Simulation summary

cadmium tin oxide (Cd2Sn3O8) (space group C2/m), 1.5 GPa; r2SCAN; mean atomic volume 13.4 A^3/atom